DFT results

| compound | space group | case | functional | workfunction [eV] | measured |
|---|---|---|---|---|---|
| Pd2Si | P-62m | (30-32) surface | r2SCAN | 4.7 | Pd2Si (P-62m): work function = 5.1 eV (approximate mid-value of reported values) |